Calculated properties

[r2SCAN] zinc-blende GeSi (F-43m), Sb on Ge's site, ordered model, charge +1: Sb off-centering distance d_off = 0.00 angstrom
[r2SCAN] beta-Si3N4 (P63/m), Sb on Si's site, charge +1: Sb off-centering distance d_off = 0.09 angstrom